DFT results

crystal	system	functional	remark	share of the conduction band minimum on layer 2 from the bottom [%]	share of the conduction band minimum on layer 3 from the bottom [%]
stack of MoSe2, WSe2 and WSe2 (bottom to top) in AbA BcB CaC stacking	stacking sequence read from the bottom up, capital letters denote anions, lattice-matched by strain	HSE06 on r2SCAN+rVV10 geometries	not checked against measurements	0.00	0.00
a stack of MoS2, WS2 and WS2 (bottom to top) in AbA BaB CbC stacking	sites lettered from the bottom, anions in capitals, strained to a common lattice	r2SCAN+rVV10	not checked against measurements	0.00	0.00